First-principles data

Compound, Symmetry, System, Functional, Remark, Result
GaN(10-10) (clean surface), -, "C atom (in C5HF6O2; bonded to H and 2 C) of reacted hexafluoroacetylacetone (enol) (split into C5HF6O2 (on Ga and N) and H (on N)), at a coverage of 1.01/nm²", r2SCAN ΔSCF on r2SCAN+rVV10 geometries, not checked against measurements; other products may be lower, core-level C 1s binding-energy shift (relative to C bonded to H and 2 C in gaseous Hhfac) -2.41 eV; initial-state part of the C 1s shift (relative to C bonded to H and 2 C in gaseous Hhfac) -0.71 eV; final-state (screening) part of the C 1s shift (relative to C bonded to H and 2 C in gaseous Hhfac) -1.70 eV
bare amorphous HfO2, -, "C atom (in C3H9Si; bonded to 3 H and Si; C-Si 1.85 Å; one of 2 alike) of reacted SiMe3Cl (split into C3H9Si (on O) and Cl (on Hf)), coverage 0.84 per nm²", r2SCAN ΔSCF on r2SCAN+rVV10 geometries, "not checked against measurements; one small patch, and a learned potential made the glass; other products may be lower", core-level C 1s binding-energy shift (relative to C bonded to 3 H and Si in gaseous SiMe3Cl) -1.15 eV; initial-state part of the C 1s shift (relative to C bonded to 3 H and Si in gaseous SiMe3Cl) -0.05 eV; final-state (screening) part of the C 1s shift (relative to C bonded to 3 H and Si in gaseous SiMe3Cl) -1.10 eV
amorphous InGaZnO4 bearing 6.9 OH groups per square nanometer, -, "C atom (in C3H10NOSn; bonded to 3 H and Sn) of the adsorbed product of the step O-SnMe(NMe2)2* + H2O → O-SnMe(NMe2)(OH)* + HNMe2 (earlier: SnMe(NMe2)3 binds at O-H and loses NMe2 as HNMe2), at a coverage of 0.86/nm²", PBEsol ΔSCF on r2SCAN+rVV10 geometries, "not checked against measurements; one small patch, and a learned potential made the glass; the surface is metastable, as it has a lower form; the product may have lower forms", core-level C 1s binding-energy shift (relative to C bonded to 3 H and Sn in gaseous SnMe(NMe2)3) -0.30 eV
clean (10-10) surface of β-Si3N4, -, "C atom (bonded to 2 H, C and Zn; C-C 1.52 Å, C-Zn 2.07 Å) of intact adsorbed ZnEt2, at a coverage of 0.76/nm²", PBEsol ΔSCF on r2SCAN+rVV10 geometries, "not checked against measurements; at best metastable, as a reacted form is lower", "core-level C 1s binding-energy shift (relative to C bonded to 2 H, C and Zn in gaseous ZnEt2) -0.13 eV"
In0.5Ga0.5As(110) (clean surface), -, "C atom (bonded to 3 H and C) of intact adsorbed EtSH, at a coverage of 0.69/nm²", PBEsol ΔSCF on r2SCAN+rVV10 geometries, not checked against measurements; the alloy is an ordered stand-in, core-level C 1s binding-energy shift (relative to C bonded to 3 H and C in gaseous EtSH) -0.77 eV
OH-terminated Si(111) (one OH per surface Si atom), -, "C atom (in C2H6In; bonded to 3 H and In; one of 2 alike) of reacted InMe3 (split into C2H7InO (with OH from the slab, with no bond to the surface) and CH3 (on Si)), at a coverage of 0.87/nm²", PBEsol ΔSCF on r2SCAN+rVV10 geometries, not checked against measurements; an idealized termination; other products may be lower, core-level C 1s binding-energy shift (relative to C bonded to 3 H and In in gaseous InMe3) -0.41 eV
bare Rh(111), -, "C atom (in CO; bonded to O, and to 3 Rh of the surface; one of 2 alike) of reacted dicobalt hexacarbonyl tert-butylacetylene (split into C10H10Co2O4 (on Rh) and 2 × CO (on Rh)), coverage 1.01 per nm²", PBEsol ΔSCF on r2SCAN+rVV10 geometries, not checked against measurements; other products may be lower, "core-level C 1s binding-energy shift (relative to C bonded to O and Co in gaseous CCTBA, a mean over 6 such atoms, after adding the adsorbate-free surface's work function) -2.55 eV"
hydroxyl-terminated α-Al2O3(0001) at a bridging OH coverage of 15.3 nm⁻², -, "C atom (in a molecule with no bond to the surface; bonded to 3 H and N; one of 2 alike) of intact adsorbed SiMe3(NMe2), at a coverage of 0.73/nm²", r2SCAN ΔSCF on r2SCAN+rVV10 geometries, not checked against measurements, core-level C 1s binding-energy shift (relative to C bonded to 3 H and N in gaseous SiMe3(NMe2)) -0.74 eV; initial-state part of the C 1s shift (relative to C bonded to 3 H and N in gaseous SiMe3(NMe2)) 0.15 eV; final-state (screening) part of the C 1s shift (relative to C bonded to 3 H and N in gaseous SiMe3(NMe2)) -0.89 eV
beta-gallium oxide, -, "Ga-site Zr complexed with O-site C, charge -1, on the Ga site with 6 O at 1.94 to 2.08 Å and the O site with 4 Ga at 1.87 to 2.08 Å, atom: C with 3 Ga at 1.86 to 1.98 Å and 1 Zr at 2.10 Å, part of the defect", HSE06 ΔSCF on r2SCAN geometries, such values missed their lab check, core-level C 1s binding-energy shift (relative to interstitial C at charge +4) -12.24 eV
"dried amorphous SiO2, with strained, exposed Si and 1.4 free OH per nm²", -, "C atom (in C6H16NSi; bonded to 3 H and C; one of 4 alike) of reacted SiH3(NiPr2) (split into C6H16NSi (on O) and H (on Si)), coverage 0.69 per nm²", HSE06 ΔSCF on r2SCAN+rVV10 geometries, "not checked against measurements; one small patch, and a learned potential made the glass; the surface is metastable, as it has a lower form; other products may be lower", core-level C 1s binding-energy shift (relative to C bonded to 3 H and C in gaseous SiH3(NiPr2)) -0.24 eV
"Ru(0001), with a full layer of H in fcc hollows", -, "C atom (in a molecule with no bond to the surface; bonded to 3 H and Si; one of 2 alike) of intact adsorbed SiMe2(NMe2)2, coverage 0.99 per nm²", PBEsol ΔSCF on r2SCAN+rVV10 geometries, "not checked against measurements; at best metastable, as a reacted form is lower; the hole is probably overscreened in this small cell; a charge-transfer final state, so the main line may lie higher", "core-level C 1s binding-energy shift (relative to C bonded to 3 H and Si in gaseous SiMe2(NMe2)2, after adding the adsorbate-free surface's work function) 0.05 eV"
nitrogen-containing SiO2 on the ±(0001) surfaces of 4H-SiC, -, C atom (bonded to 1 H at 1.11 Å and 3 Si at 1.84 to 1.88 Å; bonded to the added H; 1.1 Å into the 4H-SiC from the interface at the C face (000-1) of 4H-SiC) at interstitial H (charge -1; 2.1 Å into the 4H-SiC from the interface at the C face (000-1) of 4H-SiC) in a stack, r2SCAN ΔSCF on HSE06 geometries, atoms' shifts narrowly missed their lab check; one small model of the interface, core-level C 1s binding-energy shift (relative to the same atom without the defect) -2.79 eV
"(0001) face of hexagonal-phase La2O3 after hydroxylation, with OH at an areal density of 10.0 nm⁻²", -, "C atom (in C3H7AlO; bonded to 3 H and C; one of 2 alike) of the adsorbed product of the step O-H* + O-AlMe(OiPr)* → (O)2Al(OiPr)* + CH4 (earlier: AlMe2(OiPr) monomer binds at O-H and loses Me as CH4), at a coverage of 0.83/nm²", PBEsol ΔSCF on r2SCAN+rVV10 geometries, "not checked against measurements; one of several forms of this termination; the surface is metastable, as it has a lower form; the product may have lower forms; a little less sure, as it converged slowly", core-level C 1s binding-energy shift (relative to C bonded to 3 H and C in gaseous AlMe2(OiPr)) -1.20 eV
TiN(100) (clean surface), -, "C atom (bonded to O and S, and to N of the surface) of intact adsorbed COS, at a coverage of 0.86/nm²", r2SCAN ΔSCF on r2SCAN+rVV10 geometries, not checked against measurements, "core-level C 1s binding-energy shift (relative to C bonded to O and S in gaseous COS, after adding the adsorbate-free surface's work function) -5.77 eV; initial-state part of the C 1s shift (relative to C bonded to O and S in gaseous COS, after adding the adsorbate-free surface's work function) -1.37 eV; final-state (screening) part of the C 1s shift (relative to C bonded to O and S in gaseous COS, after adding the adsorbate-free surface's work function) -4.40 eV"
clean Co(0001) surface, -, "C atom (bonded to 2 O and C) of intact adsorbed EtCOOH, at a coverage of 1.19/nm²", r2SCAN ΔSCF on r2SCAN+rVV10 geometries, not checked against measurements, "core-level C 1s binding-energy shift (relative to C bonded to 2 O and C in gaseous EtCOOH, after adding the adsorbate-free surface's work function) -2.55 eV; initial-state part of the C 1s shift (relative to C bonded to 2 O and C in gaseous EtCOOH, after adding the adsorbate-free surface's work function) 2.25 eV; final-state (screening) part of the C 1s shift (relative to C bonded to 2 O and C in gaseous EtCOOH, after adding the adsorbate-free surface's work function) -4.80 eV"
cubic diamond (carbon), -, "substitutional S complexed with substitutional Mg, charge -2, atom: C with 2 C at 1.42 Å, 1 Mg at 1.81 Å and 1 S at 1.83 Å, 1.8 Å from the defect", r2SCAN ΔSCF, such values missed their lab check; one k-point can split like atoms by about 0.3 eV, core-level C 1s binding-energy shift (relative to the perfect crystal) -6.24 eV; initial-state part of the C 1s shift (relative to the perfect crystal) -5.71 eV; final-state (screening) part of the C 1s shift (relative to the perfect crystal) -0.53 eV
AlN(0001) with 75% F coverage relative to the top-layer Al sites, -, "C atom (bonded to 3 H and In; C-In 2.14 Å) of intact adsorbed InMe3, at a coverage of 1.00/nm²", PBEsol ΔSCF on r2SCAN+rVV10 geometries, "not checked against measurements; the slab has an unscreened polarization field; partly dissociated, with a bond stretched by over 18%; at best metastable, as a reacted form is lower; a bond of the surface opens", core-level C 1s binding-energy shift (relative to C bonded to 3 H and In in gaseous InMe3) 1.37 eV
pristine anatase TiO2(101), -, "C atom (bonded to 3 H and C) of intact adsorbed BuSH, at a coverage of 0.86/nm²", r2SCAN ΔSCF on r2SCAN+rVV10 geometries, not checked against measurements, core-level C 1s binding-energy shift (relative to C bonded to 3 H and C in gaseous BuSH) -0.54 eV; initial-state part of the C 1s shift (relative to C bonded to 3 H and C in gaseous BuSH) 0.49 eV; final-state (screening) part of the C 1s shift (relative to C bonded to 3 H and C in gaseous BuSH) -1.03 eV
"hydroxylated bixbyite In2O3(111), with 3.4 bridging OH per nm²", -, "C atom (in C9H24HfN3; bonded to 3 H and N; C-N 1.45 Å) of the adsorbed product of the step O-H* + Hf(NEtMe)4 → O-Hf(NEtMe)3* + HNEtMe, coverage 0.56 per nm²", HSE06 ΔSCF on r2SCAN+rVV10 geometries, not checked against measurements; the product may have lower forms, "core-level C 1s binding-energy shift (relative to C bonded to 3 H and N in gaseous Hf(NEtMe)4, a mean over 4 such atoms) -1.31 eV"
Mo(110)-(2×1) with 0.5 ML of O in threefold hollow sites, -, "C atom (in C4H9O; bonded to 3 H and C; one of 3 alike) of reacted Hf(OtBu)4 (split into C12H27HfO3 (on O) and C4H9O (on Mo)), at a coverage of 0.55/nm²", RPBE ΔSCF on r2SCAN+rVV10 geometries, not checked against measurements; other products may be lower, "core-level C 1s binding-energy shift (relative to C bonded to 3 H and C in gaseous Hf(OtBu)4, after adding the adsorbate-free surface's work function) -0.75 eV"
"hydroxylated monoclinic ZrO2(-111), with 4.5 bridging OH per nm²", -, "C atom (bonded to 3 H and C) of intact adsorbed Si(nPr)(OMe)3, coverage 0.75 per nm²", HSE06 ΔSCF on r2SCAN+rVV10 geometries, not checked against measurements; a bond of the surface opens, core-level C 1s binding-energy shift (relative to C bonded to 3 H and C in gaseous Si(nPr)(OMe)3) -0.07 eV
clean Ta(110) surface, -, "C atom (in CH3; bonded to 3 H, and to 3 Ta of the surface; one of 2 alike) of reacted GaMe3 (split into CH3Ga (on Ta) and 2 × CH3 (on Ta)), at a coverage of 0.81/nm²", PBEsol ΔSCF on r2SCAN+rVV10 geometries, not checked against measurements; other products may be lower, "core-level C 1s binding-energy shift (relative to C bonded to 3 H and Ga in gaseous GaMe3, after adding the adsorbate-free surface's work function) -0.42 eV"
ordered Hf0.5Zr0.5O2, Pc, "Zr-site Y complexed with O-site C, polar orthorhombic phase, Hf and Zr in alternate (001) planes, charge +1, on the O site with 2 Zr at 2.04 to 2.16 Å and 1 Hf at 2.13 Å, atom: C with 2 O at 1.49 to 1.50 Å, 2 Hf at 2.11 to 2.33 Å and 1 Y at 2.60 Å, part of the defect", HSE06 ΔSCF on r2SCAN geometries, such values missed their lab check, core-level C 1s binding-energy shift (relative to C on O's site at charge -2) 5.36 eV
"(111)-oriented CoSi2 with a bare surface ending in the atomic planes Si, Co, Si", -, "C atom (bonded to H and 2 C; one of 4 alike) of intact adsorbed benzotriazole, at a coverage of 0.91/nm²", RPBE ΔSCF on r2SCAN+rVV10 geometries, not checked against measurements, "core-level C 1s binding-energy shift (relative to C bonded to H and 2 C in gaseous benzotriazole, a mean over 4 such atoms, after adding the adsorbate-free surface's work function) -0.88 eV"
bare Al(111), -, "C atom (in C2H6N; bonded to 3 H and N; one of 2 alike) of reacted Sn(NMe2)4 (split into C6H18N3Sn (on Al) and C2H6N (on Al)), coverage 0.91 per nm²", r2SCAN ΔSCF on r2SCAN+rVV10 geometries, not checked against measurements; other products may be lower, "core-level C 1s binding-energy shift (relative to C bonded to 3 H and N in gaseous Sn(NMe2)4, after adding the adsorbate-free surface's work function) -1.46 eV; initial-state part of the C 1s shift (relative to C bonded to 3 H and N in gaseous Sn(NMe2)4, after adding the adsorbate-free surface's work function) 0.45 eV; final-state (screening) part of the C 1s shift (relative to C bonded to 3 H and N in gaseous Sn(NMe2)4, after adding the adsorbate-free surface's work function) -1.91 eV"
bare InP(110), -, "C atom (bonded to H, N and C; one of 2 alike) of intact adsorbed pyridine, coverage 0.68 per nm²", r2SCAN ΔSCF on r2SCAN+rVV10 geometries, "not checked against measurements; less sure, as electrons probably drifted into a level that the hole pulls down", "core-level C 1s binding-energy shift (relative to C bonded to H, N and C in gaseous pyridine) -0.27 eV; final-state (screening) part of the C 1s shift (relative to C bonded to H, N and C in gaseous pyridine) -1.87 eV"
"Si0.5Ge0.5(100)-(2×1), with one H on each dimer atom", -, "C atom (in C4H9O; bonded to O and 3 C) of reacted tBuOH (split into C4H9O (on Si) and H (on Ge)), coverage 0.82 per nm²", PBEsol ΔSCF on r2SCAN+rVV10 geometries, not checked against measurements; one random arrangement of the alloy; other products may be lower, core-level C 1s binding-energy shift (relative to C bonded to O and 3 C in gaseous tBuOH) -0.92 eV
hydroxyl-covered wurtzite-type ZnO(0001) bearing 5.6 bridge-bonded OH groups per square nanometer, -, "C atom (in C7H19N2Sn; bonded to 3 H and N; one of 4 alike) of the adsorbed product of the step O-H* + Sn(iPr)(NMe2)3 → O-Sn(iPr)(NMe2)2* + HNMe2, at a coverage of 0.92/nm²", PBEsol ΔSCF on r2SCAN+rVV10 geometries, not checked against measurements; the slab has an unscreened polarization field; the product may have lower forms, core-level C 1s binding-energy shift (relative to C bonded to 3 H and N in gaseous Sn(iPr)(NMe2)3) -1.97 eV
gaseous fluorodimethylaluminium (AlMe2F), -, "C atom (bonded to 3 H and Al; one of 2 alike), isolated molecular species", all-electron r2SCAN ΔSCF on r2SCAN+rVV10 geometries, "its lab check passed, but lacked some of these elements", core-level C 1s binding-energy shift (relative to C bonded to 4 H in gaseous CH4) -0.92 eV
clean Pt(111) surface, -, "C atom (bonded to 3 H and C; C-C 1.49 Å) of intact adsorbed acetylacetone (enol), at a coverage of 0.94/nm²", PBEsol ΔSCF on r2SCAN+rVV10 geometries, not checked against measurements, "core-level C 1s binding-energy shift (relative to C bonded to 3 H and C in gaseous Hacac, 1.49 Å from its heavy neighbour, after adding the adsorbate-free surface's work function) -0.93 eV"
clean Ir(111) surface, -, "C atom (in C7H9; bonded to 2 H and 2 C) of the adsorbed product of the step Ru(EtCp)2 → Ru(EtCp)* + EtCp*, at a coverage of 0.98/nm²", PBEsol ΔSCF on r2SCAN+rVV10 geometries, not checked against measurements; the product may have lower forms, "core-level C 1s binding-energy shift (relative to C bonded to 2 H and 2 C in gaseous Ru(EtCp)2, after adding the adsorbate-free surface's work function) -0.18 eV"
bare Cu(111), -, "C atom (in C5H5Co; bonded to H, 2 C and Co; one of 5 alike) of the adsorbed product of the step Co(C5H5)(CO)* → Co(C5H5)* + CO* (earlier: CoCp(CO)2 dissociates at its bond to CO), coverage 1.14 per nm²", PBEsol ΔSCF on r2SCAN+rVV10 geometries, not checked against measurements; may be in another magnetic state; the product may have lower forms, "core-level C 1s binding-energy shift (relative to C bonded to H, 2 C and Co in gaseous CoCp(CO)2, after adding the adsorbate-free surface's work function) -2.08 eV"